{"compound": "α-quartz SiO2(0001) with 9.7 geminal silanols per nm²", "system": "etch step (*O)2Si(OH)2 + FNO(g) → (*O)2SiF(OH) + OH(NO)(g) (FNO replacing OH), 1.44 nm² cell", "method": "rev-vdW-DF2//r2SCAN+rVV10", "remark": "not checked against measurements", "adsorption energy before reaction (negative if bound) [eV]": -0.23, "reaction energy (from the separated reactants to the separated products) [eV]": -0.15, "reaction energy (from the separated reactants to the separated products, at the best site found) [eV]": -0.24, "reaction energy (from the separated reactants to the adsorbed products, before desorption) [eV]": -0.52, "desorption energy of the gaseous product [eV]": 0.37}
{"compound": "Si(100)-(2×1), with one H on each dimer atom", "system": "reaction Si-H* + BCl3 → Si-BCl2* + HCl (ligand exchange on a hydrogen-ended surface), 1.18 nm² cell", "method": "HSE06-D3(BJ)//r2SCAN+rVV10", "remark": "not checked against measurements", "adsorption energy before reaction (negative if bound) [eV]": -0.36, "reaction energy (from the separated reactants to the separated products) [eV]": 0.43, "reaction energy (from the separated reactants to the adsorbed products, before desorption) [eV]": 0.23, "desorption energy of the gaseous product [eV]": 0.20}
{"compound": "pristine Ag(111) surface", "system": "etch step HF(g) → F (on 1 Ag) + H (on 3 Ag) (HF breaking its H-F bond), 1.15 nm² cell", "method": "r2SCAN+rVV10", "remark": "not checked against measurements", "adsorption energy before reaction (negative if bound) [eV]": -0.21, "reaction energy (from the separated reactants to the product) [eV]": 0.36}
{"compound": "clean Si(001)-(2×1) surface", "system": "reaction SnH4(g) → SnH3* + H* (dissociative adsorption) at neighbouring atoms of two dimers in one row (bare Ge and bare Ge), 2.36 nm² cell", "method": "rev-vdW-DF2//r2SCAN+rVV10", "remark": "not checked against measurements", "adsorption energy before reaction (negative if bound) [eV]": -0.49}
{"compound": "β-Si₃N₄(0001) surface with 6.0 NH₂ and 6.0 NH groups per nm²", "system": "etch step (*N)2(*NH)Si(NH2) + H2O(g) → (*N)(*NH)Si(NH2)(OH) + *NH (H2O breaking the Si-N back bond (to *N)), 1.50 nm² cell", "method": "ωB97M-V//r2SCAN+rVV10 with a CCSD(T) cluster correction", "remark": "not checked against measurements", "adsorption energy before reaction (negative if bound) [eV]": -0.43, "reaction energy (from the separated reactants to the product) [eV]": 1.01}
{"compound": "clean GaN(10-10)", "system": "reaction NH3(g) → NH2* + H* (dissociative adsorption; NH2 goes to the Al atom and H to the N atom) at two bonded surface atoms (bare Al and bare N), 1.32 nm² cell", "method": "HSE06-D3(BJ)//r2SCAN+rVV10", "remark": "not checked against measurements", "adsorption energy before reaction (negative if bound) [eV]": -1.99}
{"compound": "otherwise H-passivated Ge(001)-2×1 surface", "system": "reaction SnH4(g) → SnH3* + H* (dissociative adsorption) at the two atoms of one dimer (bare Ge and bare Ge), 2.56 nm² cell", "method": "HSE06-D3(BJ)//r2SCAN+rVV10 with a ωB97M-V cluster correction", "remark": "not checked against measurements", "adsorption energy before reaction (negative if bound) [eV]": -0.64, "reaction energy (from the separated reactants to the product) [eV]": -2.17}
{"compound": "hydroxyl-terminated α-Al₂O₃(0001), 15.3 bridging OH per nm²", "system": "reaction O-H* + SiCl4 → O-SiCl3* + HCl (first ligand exchange), 1.37 nm² cell", "method": "rev-vdW-DF2//r2SCAN+rVV10", "remark": "not checked against measurements", "adsorption energy before reaction (negative if bound) [eV]": -0.40, "reaction energy (from the separated reactants to the separated products) [eV]": -0.30, "reaction energy (from the separated reactants to the separated products, at the best site found) [eV]": -0.45}
{"compound": "fluorinated (1̄11) facet of m-ZrO₂ carrying 18.0 F per square nanometre", "system": "ligand transfer F* + Hhfac → hfac* + HF, which hands hfac to a top Zr atom (originally bonded to 5 F and 3 O), 1.33 nm² cell", "method": "RPBE//r2SCAN+rVV10", "remark": "not checked against measurements; the starting site has a lower form; the surface is metastable, as it has a lower form", "adsorption energy before reaction (negative if bound) [eV]": 0.48, "reaction energy (from the separated reactants to the separated products) [eV]": 1.23, "reaction energy (from the separated reactants to the adsorbed products, before desorption) [eV]": 2.07}
{"compound": "bare TiN(100) facet", "system": "reaction Hf(NMe2)4 → Hf(NMe2)3* + NMe2* (dissociative adsorption), 1.16 nm² cell", "method": "r2SCAN+rVV10", "remark": "not checked against measurements; its electronic state is in doubt", "adsorption energy before reaction (negative if bound) [eV]": -3.03, "reaction energy (from the separated reactants to the product) [eV]": -2.49, "reaction energy (from the separated reactants to the product, at the best site found) [eV]": -2.55}
{"compound": "clean Si(001)-(2×1) with a single subsurface P dopant atom just under the site", "system": "reaction SiH3CH3(g) → SiH2CH3* + H* (dissociative adsorption) at the two atoms of one dimer (bare Si and bare Si), 2.36 nm² cell", "method": "rev-vdW-DF2//r2SCAN+rVV10", "remark": "not checked against measurements", "adsorption energy before reaction (negative if bound) [eV]": -0.45, "reaction energy (from the separated reactants to the product) [eV]": -2.12}
{"compound": "4H-SiC(0001) with all surface Si atoms passivated by one OH each", "system": "etch step (*C)3Si(OH) + HBr(g) → (*C)3SiBr + H2O(g) (HBr replacing OH), 0.98 nm² cell", "method": "RPBE//r2SCAN+rVV10", "remark": "not checked against measurements; on the hexagonally stacked one of this polytype's two terraces", "adsorption energy before reaction (negative if bound) [eV]": 0.05, "reaction energy (from the separated reactants to the separated products) [eV]": 0.67, "reaction energy (from the separated reactants to the adsorbed products, before desorption) [eV]": 0.59, "desorption energy of the gaseous product [eV]": 0.08}